Computed values

Crystal, System, Method, Remark, Result
interstitial Cu at the Σ5 (310)[001] symmetric tilt grain boundary in rock-salt TiN, one solute atom per 0.57 nm², DFT (r2SCAN), not checked against measurements, "Rice-Wang embrittlement energy per solute atom, signed negative for embrittlers and positive for cohesion enhancers, solute at its lowest-energy site on either fracture surface -0.88 eV; ΔW_sep per unit area with the solute on its preferred fracture surface, at the most stable site -0.25 J m⁻²; free-surface segregation energy ΔE_seg^FS in TiN, relative to the solute on an interstitial bulk site, for the most stable site on either fracture surface (negative = segregation favored) -6.54 eV"
Ta impurity at the fcc Cu Σ9[1-10](111)/(-1-15) asymmetric tilt grain boundary, one solute atom per 1.00 nm², DFT (r2SCAN), only its sign was checked against measurements, "Rice-Wang strengthening energy per solute atom (positive = strengthening, negative = embrittling), solute left at its as-cleaved site 0.91 eV; change in ideal work of separation per area, solute remaining where cleavage leaves it 0.15 J m⁻²"
tantalum at the coincidence-lattice interface between the (001) faces of W and TiN, "one solute atom per 0.80 nm², matched at 8:9 surface cells, rotated by 45°, TiN strained by -0.2% and -0.2%", DFT (r2SCAN), "this method missed its lab check; an idealized interface, with no sites tried inside the TiN", "free-surface minus interface segregation energy per solute atom (Rice-Wang, negative = embrittling), with the solute on the TiN fracture surface 4.74 eV; solute effect on work of separation, ΔW_sep per unit area, solute on the TiN cleavage surface 0.95 J m⁻²"
Cl at the (11-24)[1-100] symmetric tilt grain boundary in hcp Ru, one solute atom per 0.65 nm², DFT (PBEsol), only its sign in r2SCAN was checked against measurements, "Rice-Wang embrittlement energy per solute atom, signed negative for embrittlers and positive for cohesion enhancers, solute at its lowest-energy site on either fracture surface -4.55 eV"